Calculated properties

[DFT (r2SCAN)] Ga₄In₃P₆As (Cm, no. 8), point defect As_Ga× (site 4 of 4), 28-atom supercell, referenced to the pure elements: formation energy = 2.65 eV
[TM] Mg9In2Al (P4/mmm), neutral N interstitial, 48-atom cell, from the pure elements (remark: doubtful: it includes the strain energy of another functional's geometry): formation energy = -0.71 eV
[rev-vdW-DF2] Ga₃Rh₂Ru (P4/mmm, no. 123), point defect Ru_Rh×, 24-atom supercell, referenced to the pure elements (remark: doubtful: it includes the strain energy of another functional's geometry): formation energy = 0.75 eV
[PET-OMat-S (machine-learned potential)] Ga₄W (Im3̄m, no. 229), point defect Gaᵢ×, W-rich environment, 25 atoms per supercell: formation energy = 0.44 eV
[SevenNet-0+D3(BJ) (machine-learned potential)] ordered Mg₀.₁₂₅Cd₀.₃₇₅Hg₀.₅Te (Pmm2, no. 25), point defect Hg_Cd× (site 1 of 3), 32-atom supercell, referenced to the pure elements: formation energy = 0.56 eV
[DFT (PBEsol)] HgCd₂S₃ (Cm, no. 8), point defect V_Cd× (site 2 of 4), 36-atom supercell, referenced to the pure elements: formation energy = 3.71 eV
[DFT (PBEsol)] MAX-phase Ti₂CGe, point defect V_Ti×, 32-atom supercell, referenced to the pure elements (remark: doubtful): formation energy = 4.77 eV
[DFT (PBEsol)] Sc₂Y₂CSb₂ (I4/mmm, no. 139), point defect Sb_Y×, 35-atom supercell, referenced to the pure elements: formation energy = 3.24 eV
[PET-OMat-S (machine-learned potential)] Zr2NiSi3 (Fmmm), neutral Ni-on-Si antisite (site 2 of 2), 24-atom cell, from the pure elements: formation energy = 0.02 eV
[PET-OMat-S (machine-learned potential)] Mn₂Rb₃Br₇ (I4/mmm, no. 139), point defect V_Rb× (12-fold site), 24-atom supercell, referenced to the pure elements (remark: not the ground state): formation energy = 3.37 eV
[DFT (PBEsol)] InGd₃O₆ (Cmc2₁, no. 36), point defect In_Gd× (site 1 of 2), 40-atom supercell, referenced to the pure elements: formation energy = 5.66 eV
[rMS-RPBEl] Y₈C₄Bi (C2/m, no. 12), point defect Yᵢ×, 26-atom supercell, referenced to the pure elements (remark: doubtful: it includes the strain energy of another functional's geometry): formation energy = 3.77 eV
[DFT (PBEsol)] Ga₄Ca (P1̄, no. 2), point defect V_Ga× (site 1 of 2), Ga-rich environment, 25 atoms per supercell: formation energy = 0.64 eV
[optB86b-vdW] InNi₄Y (F4̄3m, no. 216), point defect V_In×, 24-atom supercell, referenced to the pure elements (remark: doubtful: it includes the strain energy of another functional's geometry): formation energy = 1.56 eV
[DFT (r2SCAN)] ordered Ga₀.₁₂₅Al₀.₈₇₅As (Amm2, no. 38), point defect As_Al× (site 1 of 4), 64-atom supercell, referenced to the pure elements: formation energy = 2.75 eV
[PET-OMat-S (machine-learned potential)] NiCo₂Rb₂S₄ (Fmmm, no. 69), point defect V_Co×, 36-atom supercell, referenced to the pure elements: formation energy = 1.39 eV
[hybrid DFT (HSE06)] Cr₂MnSe₄ (P1̄, no. 2), point defect Cr_Mn×, 28-atom supercell, referenced to the pure elements (remark: doubtful: it includes the strain energy of another functional's geometry): formation energy = 0.39 eV
[r²SCAN+D3(BJ)] MoNb₂TaS₈ (Pmm2, no. 25), point defect Nbᵢ×, 24-atom supercell, referenced to the pure elements: formation energy = -2.59 eV
[DFT (PBEsol)] NiCoMo₂ (I4/mmm, no. 139), point defect V_Co×, 32-atom supercell, referenced to the pure elements: formation energy = 2.04 eV
[DFT (PBEsol)] NiCo₂Fe₅ (Pm, no. 6), point defect V_Ni×, 32-atom supercell, referenced to the pure elements: formation energy = 2.02 eV
[DFT (PBEsol)] CuAgAsO₄ (I4̄, no. 82), point defect Liᵢ×, 28-atom supercell, referenced to the pure elements: formation energy = -2.97 eV
[DFT (r2SCAN)] ordered Cd₀.₈₇₅Zn₀.₁₂₅S₀.₆₂₅Se₀.₃₇₅ (P3m1, no. 156), point defect S_Se× (site 3 of 3), 48-atom supercell, referenced to the pure elements: formation energy = -0.24 eV
[LAK] Al₃Nb₂Hf₄C₃ (C2/c, no. 15), point defect Cᵢ×, 24-atom supercell, referenced to the pure elements (remark: doubtful: it includes the strain energy of another functional's geometry): formation energy = 1.37 eV
[r²SCAN+SOC] RhRuHf₂ (Fm3̄m, no. 225), point defect Hᵢ×, 32-atom supercell, referenced to the pure elements (remark: doubtful: it includes the strain energy of another functional's geometry): formation energy = 0.25 eV
[DFT (PBEsol)] RhTiAs (P31m, no. 157), point defect V_Rh×, 27-atom supercell, referenced to the pure elements: formation energy = 1.38 eV
[DFT (r2SCAN)] Mo₃W₄ (C2/m, no. 12), point defect V_W× (next to 3 Mo and 5 W), Mo-rich environment, 28 atoms per supercell: formation energy = 3.46 eV
[optB88-vdW] Mg4Zn3O7 (R3), neutral O vacancy (site 1 of 3), 28-atom cell, from the pure elements (remark: doubtful: it includes the strain energy of another functional's geometry): formation energy = 6.12 eV
[DFT (r2SCAN)] YLaP₂ (P4/mmm, no. 123), point defect V_La×, 32-atom supercell, referenced to the pure elements: formation energy = 7.64 eV
[MACE-MPA-0 (machine-learned potential)] Zn₄Pt₂La₃ (C2/m, no. 12), point defect V_Zn× (next to 1 Pt and 2 Zn), 27-atom supercell, referenced to the pure elements: formation energy = 1.07 eV
[r²SCAN+rVV10] ordered W₀.₆Mo₀.₄Ge₀.₂Si₁.₈ (Fmm2, no. 42), point defect V_W× (next to 10 Si), 45-atom supercell, referenced to the pure elements: formation energy = 3.58 eV
[SG4] TaWSe3Te (Imm2), neutral Se-on-Te antisite, 24-atom cell, from the pure elements (remark: doubtful: it includes the strain energy of another functional's geometry): formation energy = -0.61 eV
[PET-OMat-S (machine-learned potential)] Al₂YInN₄ (P3m1, no. 156), point defect Inᵢ×, +3% biaxial epitaxial strain on (0001) (ordered-phase indexing), 32-atom simulation cell, elemental phases as reference: formation energy = 4.12 eV